Simulation summary

gaseous Ti(SiH3)(NMe2)3, name: tris(dimethylamido)(silyl)titanium / G0W0@ωB97X-D3(BJ)//ωB97X-D3(BJ) (remark: not checked against measurements) / binding energy of occupied level 1 (counted from the highest, with levels of like energy grouped) 8.1 eV / binding energy of occupied level 2 (counted from the highest, with levels of like energy grouped) 8.6 eV / binding energy of occupied level 3 (counted from the highest, with levels of like energy grouped) 11.2 eV / binding energy of occupied level 4 (counted from the highest, with levels of like energy grouped) 11.3 eV / binding energy of occupied level 5 (counted from the highest, with levels of like energy grouped) 11.3 eV / binding energy of occupied level 6 (counted from the highest, with levels of like energy grouped) 13.2 eV
HfN (Fm-3m), Sn on N's site, rich limits set by the pure elements or spontaneous vacancies, ignoring other compounds / DFT-r2SCAN (remark: not checked against measurements) / solution energy (Hf-rich, Sn from bulk Sn) 7.64 eV / solution energy (N-rich, Sn from bulk Sn) 8.52 eV